Simulation summary

DFT-PBEsol predicts that P transport along the (101̄1)/[12̄10] symmetric tilt grain boundary in hexagonal close-packed Ru (remark: the same calculation in r2SCAN missed its lab check) has a segregation energy from its most stable site in bulk Ru (negative if bound) of -1.14 eV.